Calculated properties

The band of the rock of SiH3 bonded to Si (4 modes per cell) at the reacting site after the step Si2H6(g) → SiH3* + SiH3* (at an adatom and the nearest rest atom (bare Si and bare Si)) on clean Si(111)-2×2 with adatoms (1.5 nm² cell) was studied in r2SCAN+rVV10 (remark: not checked against measurements; this method's intensities are noisy on Si and Ge, and weak ones by twofold or more; the product may have lower forms), where its absolute IR intensity A per cell (E-field perpendicular to the surface) equals 0.1 km/mol.